First-principles data

r2SCAN+rVV10 with HSE06 band edges run on film of Be (0001) (P6₃/mmc) on BaZrO₃ (100) (Pm-3m), lattice match 4 (remark: this method failed a lab check: a barrier's change between two metals on one substrate) finished: electron barrier = 2.34 eV, hole barrier = 2.33 eV
r2SCAN+rVV10 with HSE06 band edges run on Pbcn Mo2C(010) on P-31m SrSb2O6(11-20), fit 2 (remark: this method failed a lab check: a barrier's change between two metals on one substrate) finished: electron barrier = 0.532 eV, hole barrier = 4.32 eV
r2SCAN+rVV10 with HSE06 band edges run on film of PrHg (110) (Pm-3m) on InGaZnO₄ (11-20) (R3m) (remark: this method failed a lab check: a barrier's change between two metals on one substrate; 4f levels left out) finished: electron barrier = -0.160 eV, hole barrier = 3.15 eV
r2SCAN+rVV10 with HSE06 band edges run on film of Ag (100) (Fm-3m) on InPO₄ (011) (Cmcm) (remark: this method failed a lab check: a barrier's change between two metals on one substrate) finished: electron barrier = 1.32 eV, hole barrier = 3.21 eV
r2SCAN+rVV10 with HSE06 band edges run on Cu(001) on La2SiO5(100) (X1 oxyorthosilicate structure) finished: electron barrier = 2.43 eV
r2SCAN+rVV10 with HSE06 band edges run on film of Pd (110) (Fm-3m) on LaOS (110) (Cmce) (remark: this method failed a lab check: a barrier's change between two metals on one substrate) finished: electron barrier = 2.12 eV, hole barrier = 0.390 eV
r2SCAN+rVV10 with HSE06 band edges run on I4/m Nb5Te4(100) on P63/mmc WSe2(0001) (remark: this method failed a lab check: a barrier's change between two metals on one substrate) finished: electron barrier = 0.459 eV, hole barrier = 0.957 eV
r2SCAN+rVV10 with HSE06 band edges run on Rh (111)/HfO₂ (001) (baddeleyite structure) finished: electron barrier = 2.16 eV